DFT results

Compound & Case & Method & Remark & Core-level Ni 2p3/2 binding-energy shift (relative to the substrate's own line) [eV] & Initial-state part of the Ni 2p3/2 shift (relative to the substrate's own line) [eV] & Final-state (screening) part of the Ni 2p3/2 shift (relative to the substrate's own line) [eV] \\
\hline
clean NiSi(010) (Pnma setting, b the shortest axis) & surface Ni atom (bonded to H and 5 Si, and to Si of the adsorbate; 0.2 Å above the adsorbate-free surface's top heavy atom) beside intact adsorbed trisilylamine, coverage = 0.89/nm2 & r²SCAN ΔSCF on r²SCAN+rVV10 geometries & its lab check passed, but had no case like this; the thin slab distorts; the surface is metastable, as it has a lower form; partly dissociated, with a bond stretched by over 18%; at best metastable, as a reacted form is lower & -0.58 & -0.40 & -0.18 \\